Simulation summary

Formula, Symmetry, Theory, Result
C₁₂H₁₀N₂S₂Sn, P1̄, r2SCAN+rVV10 shifted to the HSE06 gap, refractive index extrapolated to infinite wavelength 1.97; high-frequency dielectric constant 3.89; real part of the complex refractive index at 589 nm 2.09; long-wavelength birefringence 0.238; 589 nm birefringence 0.370; Abbe number (νd) 7.2
Eu2ZnSi2O7, P-421m, DFT-r2SCAN, Eu-site Vzz -11.8 ×10²¹ V/m²; η of the EFG at Eu 0.03; absolute value of the nuclear quadrupole coupling constant of europium 258 MHz; highest pure quadrupole resonance frequency of europium 77.5 MHz; Zn-site Vzz 3.67 ×10²¹ V/m²; η of the EFG at Zn 0.00
Sc2MgAu4Ga, R-3m, DFT-r2SCAN, density of states at the Fermi level with spin-orbit coupling 0.37 per eV per atom
Mo₂Ni₆Rh, C2/m, DFT-r2SCAN, Mo 4d projected DOS at the Fermi level (states/eV per Mo atom) 0.63; Ni 3d projected DOS at the Fermi level (states/eV per Ni atom) 0.48; Rh 4d projected DOS at the Fermi level (states/eV per Rh atom) 0.60
K₂SrCdP₂, Pmc2₁, DFT-HSE06, calculated lowest direct bandgap 1.31 eV; calculated energy gap including spin-orbit interaction 1.31 eV
Cs₃GeSe₃, C2/c, r2SCAN+rVV10 shifted to the HSE06 gap, calculated optical absorption onset relative to Eg 0.09 eV; direct optical absorption onset E_onset at 10 μm⁻¹ 2.83 eV; direct absorption coefficient at 589 nm 0.00 per μm; η_max of an ideal 0.5 μm thick solar cell (direct transitions only) 9.6 %
ordered TlBr₀.₅Cl₀.₅, P4/mmm, r2SCAN+rVV10, shortest Tl–Br bond length 3.25 angstrom; shortest Tl–Cl bond length 3.25 angstrom
Ba₃Ag₂In₄, C2/m, DFT-r2SCAN, Ba 5p orbital occupancy per atom 6.0; Ba 5p-band center vs. EF (occupied states) -13.96 eV; Ag 4d orbital occupancy per atom 9.8; Ag 4d-band center vs. EF (occupied states) -4.86 eV; In 5s orbital occupancy per atom 1.5; In 5s-band center vs. EF (occupied states) -5.23 eV